DFT-PBEsol predicts that Ga3InSb2 in #164 has a B0 of 47 GPa.